Calculated properties

triclinic CaCoO8P2Sr (P-1), element: Co by PBEsol+U+V (U and V by linear response) -> largest magnetic moment on any atom calculated with PBEsol+U+V 2.57 μB
cubic O4TiV2 (Fd-3m), element: V by PBEsol+U+V (U and V by linear response) -> largest magnetic moment on any atom calculated with PBEsol+U+V 2.23 μB
GdTiO3 (Pnma), element: Ti by PBEsol+U+V (U and V by linear response) -> largest magnetic moment on any atom calculated with PBEsol+U+V 6.77 μB
Cu2HgO4 (I41/a), element: Cu by PBEsol+U+V (U and V by linear response) -> largest magnetic moment on any atom calculated with PBEsol+U+V 0.00 μB
monoclinic Li4Mn3Ni3O16W2 (Cm), element: Mn by PBEsol+U+V (U and V by linear response) -> largest magnetic moment on any atom calculated with PBEsol+U+V 3.34 μB